| Crystal | Symmetry | Functional | Result |
|---|---|---|---|
| Ba4Hg2P | P4/mmm | DFT-PBEsol | Allen–Dynes logarithmic average frequency 6.6 meV; defect-free London length λ_L 85 nm; intrinsic coherence length ξ_0 279 nm; superconducting gap variation over the Fermi surface 46 %; λ_ep⟨(ħω)²⟩ 43 meV² |
| cubic Lu2RuZn | Fm-3m | DFT-PBEsol | Allen–Dynes logarithmic average frequency 11.1 meV; λ_ep⟨(ħω)²⟩ 59 meV² |
| LiMgPtSn | F-43m | DFT-PBEsol | Allen–Dynes logarithmic average frequency 12.3 meV; λ_ep⟨(ħω)²⟩ 121 meV² |
| orthorhombic ordered CaGa0.5Al0.5Si | Imm2 | DFT-PBEsol | Allen–Dynes logarithmic average frequency 6.2 meV; defect-free London length λ_L 72 nm; intrinsic coherence length ξ_0 48 nm; superconducting gap variation over the Fermi surface 65 %; λ_ep⟨(ħω)²⟩ 225 meV² |
| LiTiNb2In2 | P4mm | DFT-PBEsol | Allen–Dynes logarithmic average frequency 14.2 meV; defect-free London length λ_L 61 nm; intrinsic coherence length ξ_0 124 nm; superconducting gap variation over the Fermi surface 63 %; λ_ep⟨(ħω)²⟩ 212 meV²; thermodynamic critical field H_c at 0 K 33 mT |
| tetragonal Ag3Pd | I4/mmm | DFT-PBEsol | Allen–Dynes logarithmic average frequency 13.4 meV; λ_ep⟨(ħω)²⟩ 23 meV² |
| hexagonal La2P2PtRh | P-6m2 | DFT-PBEsol | Allen–Dynes logarithmic average frequency 12.7 meV; defect-free London length λ_L 73 nm; intrinsic coherence length ξ_0 618 nm; λ_ep⟨(ħω)²⟩ 149 meV² |
| ScRhGeH | P4/nmm | DFT-PBEsol | Allen–Dynes logarithmic average frequency 23.6 meV; defect-free London length λ_L 64 nm; intrinsic coherence length ξ_0 288 nm; superconducting gap variation over the Fermi surface 48 %; λ_ep⟨(ħω)²⟩ 755 meV² |
| tetragonal Ge2Ru2Sr | I4/mmm | DFT-PBEsol | Allen–Dynes logarithmic average frequency 14.8 meV; λ_ep⟨(ħω)²⟩ 73 meV² |
| Ba3Au | R-3m | DFT-PBEsol | Allen–Dynes logarithmic average frequency 5.1 meV; λ_ep⟨(ħω)²⟩ 11 meV² |
| hexagonal OsPb2Zr6 | P-62m | DFT-PBEsol | Allen–Dynes logarithmic average frequency 9.9 meV; defect-free London length λ_L 83 nm; intrinsic coherence length ξ_0 21 nm; superconducting gap variation over the Fermi surface 38 %; λ_ep⟨(ħω)²⟩ 179 meV² |
| cubic AlLa3 | Pm-3m | DFT-PBEsol | Allen–Dynes logarithmic average frequency 7.4 meV; defect-free London length λ_L 72 nm; intrinsic coherence length ξ_0 16 nm; superconducting gap variation over the Fermi surface 20 %; λ_ep⟨(ħω)²⟩ 124 meV² |